First-principles data

AlInO3 (R3c) | GGA-PBE | energy of formation -2.19 eV per atom
HfN4Si2 (P21/m) | GGA-PBEsol | energy of formation -1.28 eV per atom
LiH (lithium hydride) (Fm-3m) | r2SCAN meta-GGA | energy of formation -0.47 eV per atom [experimental value: formation enthalpy -90.54 kJ/mol, or -0.4692 eV/atom (298.15 K)]
Ge2Si2C (R3m) | GGA-PBEsol | energy of formation 0.37 eV per atom